* tetragonal AgIn3Sb2Te2 (space group P-4m2, tetragonal), T = 600 K: r2SCAN+rVV10 ω at 50% κ_ph accumulation 29 cm⁻¹, ω at 90% κ_ph accumulation 69 cm⁻¹
* CaFe2O4-type BaGd2O4, T = 300 K: r²SCAN ω at 50% κ_ph accumulation 54 cm⁻¹, ω at 90% κ_ph accumulation 128 cm⁻¹